DFT results

| Crystal | Symmetry | Case | Theory | Result |
|---|---|---|---|---|
| niobium diselenide | P6₃/mmc | ultrathin sheet, layer count 1 | PBE+D3(BJ) | work function 4.9 eV |
| Ge2SSe | Pmc21 | - | rev-vdW-DF2 | lattice constant a 3.787 Å; lattice constant b 4.352 Å; lattice constant c 10.77 Å; density 4.794 g/cm³; mean distance to the nearest neighbour 2.487 Å; mean spacing of the layers 5.387 Å |